Calculated properties

hexagonal boron nitride, N$_{\mathrm{B}}$ center, at the measured lattice, charge -1, spin 1/2, about Cs symmetry, nucleus: B with 3 N at 1.45 to 1.48 Å, 2.5 Å from the atom with the most spin, mean of 2 alike | HSE06 (remark: a lower, rearranged state exists; in a test radical the isotropic part was over 25% off the all-electron value) | smallest-magnitude ¹¹B A-tensor principal component 7.02 MHz | middle ¹¹B hyperfine tensor eigenvalue (ordered by magnitude) 9.46 MHz | ¹¹B principal hyperfine component A$_{zz}$ (largest in magnitude) 14.5 MHz | core spin-polarisation contribution to the ¹¹B Fermi contact term -2.92 MHz